Simulation summary

Calculations on Nb5Si2As [#140] with r2SCAN meta-GGA yield a r2SCAN square-wire resistivity ρ (w = 8 nm, T = 300 K, any SOC correction included) of 33.9 μΩ-cm, a Drude relaxation time at room temperature (r2SCAN, with any spin-orbit correction) of 8.7 fs, a phonon contribution to the electrical resistivity at 77 K (Ziman formula) of 3.35 μΩ-cm, a r2SCAN plasma energy including any spin-orbit correction of 4.59 eV, a temperature coefficient of the phonon-limited resistivity at room temperature (r2SCAN, with any spin-orbit correction) of 0.378 % per K and a maximum-to-minimum directional resistivity ratio from r2SCAN with any spin-orbit coupling correction of 1.21.
Calculations on InNb2B [#194] with r2SCAN meta-GGA yield a r2SCAN square-wire resistivity ρ (w = 8 nm, T = 300 K, any SOC correction included) of 47.6 μΩ-cm, a Drude relaxation time at room temperature (r2SCAN, with any spin-orbit correction) of 25.6 fs, a phonon contribution to the electrical resistivity at 77 K (Ziman formula) of 2.78 μΩ-cm, a r2SCAN plasma energy including any spin-orbit correction of 2.99 eV, a temperature coefficient of the phonon-limited resistivity at room temperature (r2SCAN, with any spin-orbit correction) of 0.392 % per K and a maximum-to-minimum directional resistivity ratio from r2SCAN with any spin-orbit coupling correction of 1.01.
Calculations on Zr5ScN6 [#12] with r2SCAN meta-GGA yield a r2SCAN square-wire resistivity ρ (w = 8 nm, T = 300 K, any SOC correction included) of 31.0 μΩ-cm, a Drude relaxation time at room temperature (r2SCAN, with any spin-orbit correction) of 6.2 fs, a phonon-limited resistivity at 77 K from the Ziman formula (r2SCAN, including any spin-orbit correction) of 1.48 μΩ-cm, a r2SCAN plasma energy including any spin-orbit correction of 6.59 eV, a phonon-limited TCR at room temperature of 0.439 % per K and a maximum-to-minimum directional resistivity ratio from r2SCAN with any spin-orbit coupling correction of 1.31.
With r2SCAN meta-GGA, we obtain for Ti2AlN [P63/mmc] a r2SCAN square-wire resistivity ρ (w = 8 nm, T = 300 K, any SOC correction included) of 29.0 μΩ-cm, a Drude relaxation time at room temperature (r2SCAN, with any spin-orbit correction) of 17.6 fs, a phonon contribution to the electrical resistivity at 77 K (Ziman formula) of 0.95 μΩ-cm, a r2SCAN plasma energy including any spin-orbit correction of 3.94 eV, a temperature coefficient of the phonon-limited resistivity at room temperature (r2SCAN, with any spin-orbit correction) of 0.456 % per K and a maximum-to-minimum directional resistivity ratio from r2SCAN with any spin-orbit coupling correction of 1.51.
Calculations on V3SiC [#63] with r2SCAN meta-GGA yield a r2SCAN square-wire resistivity ρ (w = 8 nm, T = 300 K, any SOC correction included) of 33.7 μΩ-cm, a Drude relaxation time at room temperature (r2SCAN, with any spin-orbit correction) of 10.2 fs, a phonon-limited resistivity at 77 K from the Ziman formula (r2SCAN, including any spin-orbit correction) of 4.05 μΩ-cm, a r2SCAN plasma energy including any spin-orbit correction of 3.12 eV, a temperature coefficient of the phonon-limited resistivity at room temperature (r2SCAN, with any spin-orbit correction) of 0.422 % per K and a maximum-to-minimum directional resistivity ratio from r2SCAN with any spin-orbit coupling correction of 2.90.
With r2SCAN meta-GGA, we obtain for L12 Ni3Ge [#221] (spin-orbit: if heavy) a r2SCAN square-wire resistivity ρ (w = 8 nm, T = 300 K, any SOC correction included) of 66.5 μΩ-cm.
Calculations on WC-type ruthenium monoboride with r2SCAN meta-GGA yield a r2SCAN square-wire resistivity ρ (w = 8 nm, T = 300 K, any SOC correction included) of 11.1 μΩ-cm, a Drude relaxation time at room temperature (r2SCAN, with any spin-orbit correction) of 20.8 fs, a phonon-limited resistivity at 77 K from the Ziman formula (r2SCAN, including any spin-orbit correction) of 0.42 μΩ-cm, a r2SCAN plasma energy including any spin-orbit correction of 5.98 eV, a temperature coefficient of the phonon-limited resistivity at room temperature (r2SCAN, with any spin-orbit correction) of 0.445 % per K and a resistivity anisotropy ρ_max/ρ_min of 3.69.
Calculations on Al2Zn [#164] with r2SCAN meta-GGA yield a r2SCAN square-wire resistivity ρ (w = 8 nm, T = 300 K, any SOC correction included) of 8.6 μΩ-cm, a Drude relaxation time at room temperature (r2SCAN, with any spin-orbit correction) of 10.4 fs, a phonon-limited resistivity at 77 K from the Ziman formula (r2SCAN, including any spin-orbit correction) of 0.50 μΩ-cm, a r2SCAN plasma energy including any spin-orbit correction of 11.23 eV, a temperature coefficient of the phonon-limited resistivity at room temperature (r2SCAN, with any spin-orbit correction) of 0.379 % per K and a maximum-to-minimum directional resistivity ratio from r2SCAN with any spin-orbit coupling correction of 1.14.
Calculations on InMoTi2 [#225] (spin-orbit: if heavy) with r2SCAN meta-GGA yield a r2SCAN square-wire resistivity ρ (w = 8 nm, T = 300 K, any SOC correction included) of 48.7 μΩ-cm.
Calculations on InY3N2 [#194] with r2SCAN meta-GGA yield a r2SCAN square-wire resistivity ρ (w = 8 nm, T = 300 K, any SOC correction included) of 35.9 μΩ-cm, a Drude relaxation time at room temperature (r2SCAN, with any spin-orbit correction) of 9.2 fs, a phonon-limited resistivity at 77 K from the Ziman formula (r2SCAN, including any spin-orbit correction) of 6.90 μΩ-cm, a r2SCAN plasma energy including any spin-orbit correction of 3.89 eV, a phonon-limited TCR at room temperature of 0.360 % per K and a maximum-to-minimum directional resistivity ratio from r2SCAN with any spin-orbit coupling correction of 16.02.
Calculations on Ga2CuRh [#67] with r2SCAN meta-GGA yield a r2SCAN square-wire resistivity ρ (w = 8 nm, T = 300 K, any SOC correction included) of 61.6 μΩ-cm, a τ_Drude(300 K) of 38.08 fs, a phonon-limited resistivity at 77 K from the Ziman formula (r2SCAN, including any spin-orbit correction) of 3.79 μΩ-cm, a ħω_p (r²SCAN) of 2.27 eV, a temperature coefficient of the phonon-limited resistivity at room temperature (r2SCAN, with any spin-orbit correction) of 0.363 % per K and a maximum-to-minimum directional resistivity ratio from r2SCAN with any spin-orbit coupling correction of 1.57.
Calculations on Y4As3 [R-3m] with r2SCAN meta-GGA yield a r2SCAN square-wire resistivity ρ (w = 8 nm, T = 300 K, any SOC correction included) of 70.3 μΩ-cm, a Drude relaxation time at room temperature (r2SCAN, with any spin-orbit correction) of 19.5 fs, a phonon-limited resistivity at 77 K from the Ziman formula (r2SCAN, including any spin-orbit correction) of 8.84 μΩ-cm, a ħω_p (r²SCAN) of 2.25 eV, a temperature coefficient of the phonon-limited resistivity at room temperature (r2SCAN, with any spin-orbit correction) of 0.354 % per K and a maximum-to-minimum directional resistivity ratio from r2SCAN with any spin-orbit coupling correction of 5.92.
With r2SCAN meta-GGA, we obtain for VTiC [#122] a r2SCAN square-wire resistivity ρ (w = 8 nm, T = 300 K, any SOC correction included) of 41.4 μΩ-cm, a Drude relaxation time at room temperature (r2SCAN, with any spin-orbit correction) of 14.4 fs, a phonon-limited resistivity at 77 K from the Ziman formula (r2SCAN, including any spin-orbit correction) of 4.37 μΩ-cm, a r2SCAN plasma energy including any spin-orbit correction of 2.77 eV, a temperature coefficient of the phonon-limited resistivity at room temperature (r2SCAN, with any spin-orbit correction) of 0.415 % per K and a maximum-to-minimum directional resistivity ratio from r2SCAN with any spin-orbit coupling correction of 1.87.
Calculations on Zr8C3O2 [#12] with r2SCAN meta-GGA yield a r2SCAN square-wire resistivity ρ (w = 8 nm, T = 300 K, any SOC correction included) of 76.9 μΩ-cm, a Drude relaxation time at room temperature (r2SCAN, with any spin-orbit correction) of 8.7 fs, a phonon-limited resistivity at 77 K from the Ziman formula (r2SCAN, including any spin-orbit correction) of 10.81 μΩ-cm, a r2SCAN plasma energy including any spin-orbit correction of 2.48 eV, a phonon-limited TCR at room temperature of 0.400 % per K and a maximum-to-minimum directional resistivity ratio from r2SCAN with any spin-orbit coupling correction of 2.38.
With r2SCAN meta-GGA, we obtain for ordered TiGe0.5Si1.5 [#59] a r2SCAN square-wire resistivity ρ (w = 8 nm, T = 300 K, any SOC correction included) of 33.2 μΩ-cm, a Drude relaxation time at room temperature (r2SCAN, with any spin-orbit correction) of 28.1 fs, a phonon-limited resistivity at 77 K from the Ziman formula (r2SCAN, including any spin-orbit correction) of 1.39 μΩ-cm, a r2SCAN plasma energy including any spin-orbit correction of 2.97 eV, a temperature coefficient of the phonon-limited resistivity at room temperature (r2SCAN, with any spin-orbit correction) of 0.425 % per K and a resistivity anisotropy ρ_max/ρ_min of 3.32.
With r2SCAN meta-GGA, we obtain for AgPd4Pr [#123] (spin-orbit: if heavy) a r2SCAN square-wire resistivity ρ (w = 8 nm, T = 300 K, any SOC correction included) of 35.1 μΩ-cm.
Calculations on GeSbTe3 [#160] with the Boltzmann equation for a metal (on r²SCAN's electron-phonon coupling, with PBEsol's spin-orbit correction) yield a r2SCAN square-wire resistivity ρ (w = 8 nm, T = 300 K, any SOC correction included) of 68.8 μΩ-cm, a Drude relaxation time at room temperature (r2SCAN, with any spin-orbit correction) of 6.7 fs, a resistivity anisotropy ρ_max/ρ_min of 2.40 and an e-ph-limited resistivity at room temperature, minimised over current direction of 48.21 μΩ-cm.
Calculations on Mo7Zr [#229] with r2SCAN meta-GGA yield a r2SCAN square-wire resistivity ρ (w = 8 nm, T = 300 K, any SOC correction included) of 17.7 μΩ-cm, a Drude relaxation time at room temperature (r2SCAN, with any spin-orbit correction) of 15.3 fs, a phonon-limited resistivity at 77 K from the Ziman formula (r2SCAN, including any spin-orbit correction) of 0.69 μΩ-cm, a r2SCAN plasma energy including any spin-orbit correction of 7.18 eV, a temperature coefficient of the phonon-limited resistivity at room temperature (r2SCAN, with any spin-orbit correction) of 0.380 % per K and a maximum-to-minimum directional resistivity ratio from r2SCAN with any spin-orbit coupling correction of 1.00.
With r2SCAN meta-GGA, we obtain for GaPd2Y [#62] a r2SCAN square-wire resistivity ρ (w = 8 nm, T = 300 K, any SOC correction included) of 39.5 μΩ-cm, a Drude relaxation time at room temperature (r2SCAN, with any spin-orbit correction) of 8.0 fs, a phonon-limited resistivity at 77 K from the Ziman formula (r2SCAN, including any spin-orbit correction) of 9.51 μΩ-cm, a r2SCAN plasma energy including any spin-orbit correction of 3.57 eV, a temperature coefficient of the phonon-limited resistivity at room temperature (r2SCAN, with any spin-orbit correction) of 0.348 % per K and a maximum-to-minimum directional resistivity ratio from r2SCAN with any spin-orbit coupling correction of 2.50.
With r2SCAN meta-GGA, we obtain for LiMg3Zn [Cmcm] a r2SCAN square-wire resistivity ρ (w = 8 nm, T = 300 K, any SOC correction included) of 22.9 μΩ-cm, a Drude relaxation time at room temperature (r2SCAN, with any spin-orbit correction) of 20.5 fs, a phonon-limited resistivity at 77 K from the Ziman formula (r2SCAN, including any spin-orbit correction) of 0.91 μΩ-cm, a r2SCAN plasma energy including any spin-orbit correction of 5.92 eV, a temperature coefficient of the phonon-limited resistivity at room temperature (r2SCAN, with any spin-orbit correction) of 0.380 % per K and a resistivity anisotropy ρ_max/ρ_min of 1.23.
Calculations on TiO [P-62m] with r2SCAN meta-GGA yield a r2SCAN square-wire resistivity ρ (w = 8 nm, T = 300 K, any SOC correction included) of 68.5 μΩ-cm, a Drude relaxation time at room temperature (r2SCAN, with any spin-orbit correction) of 53.1 fs, a phonon-limited resistivity at 77 K from the Ziman formula (r2SCAN, including any spin-orbit correction) of 1.67 μΩ-cm, a r2SCAN plasma energy including any spin-orbit correction of 1.92 eV, a temperature coefficient of the phonon-limited resistivity at room temperature (r2SCAN, with any spin-orbit correction) of 0.454 % per K and a resistivity anisotropy ρ_max/ρ_min of 1.14.
Calculations on Sr4Zn [I4/mmm] with r2SCAN meta-GGA yield a r2SCAN square-wire resistivity ρ (w = 8 nm, T = 300 K, any SOC correction included) of 34.1 μΩ-cm, a Drude relaxation time at room temperature (r2SCAN, with any spin-orbit correction) of 18.6 fs, a phonon-limited resistivity at 77 K from the Ziman formula (r2SCAN, including any spin-orbit correction) of 6.05 μΩ-cm, a r2SCAN plasma energy including any spin-orbit correction of 3.09 eV, a temperature coefficient of the phonon-limited resistivity at room temperature (r2SCAN, with any spin-orbit correction) of 0.341 % per K and a resistivity anisotropy ρ_max/ρ_min of 1.49.
With r2SCAN meta-GGA, we obtain for Mg2Ag [I4/mmm] a r2SCAN square-wire resistivity ρ (w = 8 nm, T = 300 K, any SOC correction included) of 14.6 μΩ-cm, a Drude relaxation time at room temperature (r2SCAN, with any spin-orbit correction) of 19.0 fs, a phonon-limited resistivity at 77 K from the Ziman formula (r2SCAN, including any spin-orbit correction) of 0.84 μΩ-cm, a r2SCAN plasma energy including any spin-orbit correction of 7.51 eV, a temperature coefficient of the phonon-limited resistivity at room temperature (r2SCAN, with any spin-orbit correction) of 0.357 % per K and a resistivity anisotropy ρ_max/ρ_min of 1.06.
Calculations on Ti4CuGa5 [P4/m] with r2SCAN meta-GGA yield a r2SCAN square-wire resistivity ρ (w = 8 nm, T = 300 K, any SOC correction included) of 62.8 μΩ-cm, a Drude relaxation time at room temperature (r2SCAN, with any spin-orbit correction) of 11.1 fs, a phonon-limited resistivity at 77 K from the Ziman formula (r2SCAN, including any spin-orbit correction) of 5.86 μΩ-cm, a r2SCAN plasma energy including any spin-orbit correction of 3.10 eV, a temperature coefficient of the phonon-limited resistivity at room temperature (r2SCAN, with any spin-orbit correction) of 0.378 % per K and a resistivity anisotropy ρ_max/ρ_min of 1.26.
Calculations on Y6N5 [#12] with r2SCAN meta-GGA yield a r2SCAN square-wire resistivity ρ (w = 8 nm, T = 300 K, any SOC correction included) of 58.9 μΩ-cm, a Drude relaxation time at room temperature (r2SCAN, with any spin-orbit correction) of 19.8 fs, a phonon-limited resistivity at 77 K from the Ziman formula (r2SCAN, including any spin-orbit correction) of 1.71 μΩ-cm, a r2SCAN plasma energy including any spin-orbit correction of 2.98 eV, a phonon-limited TCR at room temperature of 0.455 % per K and a maximum-to-minimum directional resistivity ratio from r2SCAN with any spin-orbit coupling correction of 1.36.
Calculations on Ni5Zn2Ge [I4/mmm] with r2SCAN meta-GGA yield a r2SCAN square-wire resistivity ρ (w = 8 nm, T = 300 K, any SOC correction included) of 19.7 μΩ-cm, a τ_Drude(300 K) of 15.7 fs, a phonon-limited resistivity at 77 K from the Ziman formula (r2SCAN, including any spin-orbit correction) of 2.27 μΩ-cm, a ħω_p (r²SCAN) of 4.83 eV, a temperature coefficient of the phonon-limited resistivity at room temperature (r2SCAN, with any spin-orbit correction) of 0.358 % per K and a maximum-to-minimum directional resistivity ratio from r2SCAN with any spin-orbit coupling correction of 1.49.
With r2SCAN meta-GGA, we obtain for Sc5CCl8 [#12] a r2SCAN square-wire resistivity ρ (w = 8 nm, T = 300 K, any SOC correction included) of 39.2 μΩ-cm, a Drude relaxation time at room temperature (r2SCAN, with any spin-orbit correction) of 13.2 fs, a phonon-limited resistivity at 77 K from the Ziman formula (r2SCAN, including any spin-orbit correction) of 14.10 μΩ-cm, a r2SCAN plasma energy including any spin-orbit correction of 1.93 eV, a phonon-limited TCR at room temperature of 0.376 % per K and a maximum-to-minimum directional resistivity ratio from r2SCAN with any spin-orbit coupling correction of 82.47.
Calculations on GaTi4C3 MAX phase with r2SCAN meta-GGA yield a r2SCAN square-wire resistivity ρ (w = 8 nm, T = 300 K, any SOC correction included) of 30.2 μΩ-cm, a Drude relaxation time at room temperature (r2SCAN, with any spin-orbit correction) of 26.1 fs, a phonon-limited resistivity at 77 K from the Ziman formula (r2SCAN, including any spin-orbit correction) of 2.35 μΩ-cm, a r2SCAN plasma energy including any spin-orbit correction of 3.13 eV, a temperature coefficient of the phonon-limited resistivity at room temperature (r2SCAN, with any spin-orbit correction) of 0.420 % per K and a maximum-to-minimum directional resistivity ratio from r2SCAN with any spin-orbit coupling correction of 5.47.
Calculations on MgZr5Ru6 [Immm] with r2SCAN meta-GGA yield a r2SCAN square-wire resistivity ρ (w = 8 nm, T = 300 K, any SOC correction included) of 19.4 μΩ-cm, a Drude relaxation time at room temperature (r2SCAN, with any spin-orbit correction) of 35.5 fs, a phonon-limited resistivity at 77 K from the Ziman formula (r2SCAN, including any spin-orbit correction) of 0.84 μΩ-cm, a r2SCAN plasma energy including any spin-orbit correction of 4.81 eV, a temperature coefficient of the phonon-limited resistivity at room temperature (r2SCAN, with any spin-orbit correction) of 0.368 % per K and a resistivity anisotropy ρ_max/ρ_min of 1.23.
Calculations on ordered Zr0.5Ti0.5As [#186] with r2SCAN meta-GGA yield a r2SCAN square-wire resistivity ρ (w = 8 nm, T = 300 K, any SOC correction included) of 59.1 μΩ-cm, a Drude relaxation time at room temperature (r2SCAN, with any spin-orbit correction) of 17.5 fs, a phonon-limited resistivity at 77 K from the Ziman formula (r2SCAN, including any spin-orbit correction) of 5.41 μΩ-cm, a r2SCAN plasma energy including any spin-orbit correction of 2.59 eV, a temperature coefficient of the phonon-limited resistivity at room temperature (r2SCAN, with any spin-orbit correction) of 0.374 % per K and a maximum-to-minimum directional resistivity ratio from r2SCAN with any spin-orbit coupling correction of 1.54.
Calculations on Ba5YO6 [C2/m] with r2SCAN meta-GGA yield a r2SCAN square-wire resistivity ρ (w = 8 nm, T = 300 K, any SOC correction included) of 91.1 μΩ-cm, a Drude relaxation time at room temperature (r2SCAN, with any spin-orbit correction) of 13.0 fs, a phonon contribution to the electrical resistivity at 77 K (Ziman formula) of 7.97 μΩ-cm, a r2SCAN plasma energy including any spin-orbit correction of 2.55 eV, a temperature coefficient of the phonon-limited resistivity at room temperature (r2SCAN, with any spin-orbit correction) of 0.382 % per K and a maximum-to-minimum directional resistivity ratio from r2SCAN with any spin-orbit coupling correction of 2.14.
With r2SCAN meta-GGA, we obtain for Sc5AsSe5 [#12] a r2SCAN square-wire resistivity ρ (w = 8 nm, T = 300 K, any SOC correction included) of 39.3 μΩ-cm, a Drude relaxation time at room temperature (r2SCAN, with any spin-orbit correction) of 14.4 fs, a phonon contribution to the electrical resistivity at 77 K (Ziman formula) of 3.38 μΩ-cm, a r2SCAN plasma energy including any spin-orbit correction of 3.46 eV, a temperature coefficient of the phonon-limited resistivity at room temperature (r2SCAN, with any spin-orbit correction) of 0.378 % per K and a maximum-to-minimum directional resistivity ratio from r2SCAN with any spin-orbit coupling correction of 1.43.